Computed values

[PBEsol] orthorhombic Y3Si4 in Cmcm, No. 63, Ga substituting for Si (next to 3 Si and 6 Y), 6.25% Ga doping: near-Fermi-level density of states (DOS, window half-width ≈ 0.4 eV) = 0.427 states/eV per atom
[HSE06] tetragonal Sc5InAl2 in I4/mcm, No. 140, Ti substituting for Sc (6-fold site), site fraction 1/20: near-Fermi-level density of states (DOS, window half-width ≈ 0.4 eV) = 0.618 states/eV per atom